When Rb2SrPb2Se4 (space group C2/m) is calculated with PBEsol (remark: doubtful), the static εr is 13.1.
When AgAlP2Se5S (space group P1) is calculated with SevenNet-0+D3(BJ) (machine-learned potential), the frequency of the lowest Γ-point optical mode (negative values denote imaginary frequencies) is 39.34 cm^-1.
We ran r2SCAN on Bi2AsS2 (space group C2/m) and found that its average volume per atom is 26.6 A^3/atom.
When SnHgS2 (space group P3m1) (ε_[11-20] = +1.5%, uniaxial) is calculated with r2SCAN (remark: without LO-TO splitting), the highest Γ-point phonon frequency is 346 cm^-1.
We ran r2SCAN on LaHf2CoIr (space group Cmcm) and found that its formation energy from the elements is -0.50 eV atom⁻¹.
When In4AlP5 (space group Imm2) is calculated with PBEsol (remark: doubtful), the average ε∞ is 10.52, the average κL at room temperature is 25.61 W/mK, the orientation-averaged phonon thermal conductivity at room temperature for isotopically pure material is 25.70 W/mK and the polarization-averaged long-wavelength refractive index is 3.244.
When GaO (space group Immm) ((001) in-plane biaxial strain of +1.5%) is calculated with PBEsol, the length of lattice vector a is 3.327 Å, the cell length b is 4.034 Å, the lattice parameter c is 8.167 Å, the mass per unit volume is 5.195 g/cm3, the avg. NN distance rNN is 1.955 Å and the shortest O–neighbor distance in the first coordination shell is 1.955 Å.
We ran r2SCAN on BaPdAlSi2 (space group I4mm) and found that its mass per unit volume is 5.218 g/cm3, its avg. NN distance rNN is 2.691 Å, its length of lattice vector a is 4.467 Å, its lattice parameter c is 10.43 Å and its average of the 5 shortest interatomic distances from the Al site is 2.668 Å.
We ran HSE06 on AgZn2InSe4 (space group I-42m) ((001) in-plane biaxial strain of -3%) and found that its average volume per atom is 25.0 A^3/atom.
We ran HSEsol on MgZrRuRh (space group F-43m) and found that its average volume per atom is 15.5 A^3/atom.
When Na2LiRhH6 (space group P-3m1) ((0001) in-plane biaxial strain of -1.6%) is calculated with HSE06, the length of lattice vector a is 5.122 Å, the lattice parameter c is 4.961 Å, the mass per unit volume is 2.385 g/cm3, the avg. NN distance rNN is 1.834 Å, the shortest Na–neighbor distance in the first coordination shell is 2.376 Å and the longest Na–neighbour distance in the first coordination sphere is 2.578 Å.
We ran PBEsol on MgCdSTe (space group R3m) ((0001) in-plane biaxial strain of +1%) and found that its average volume per atom is 28.7 A^3/atom.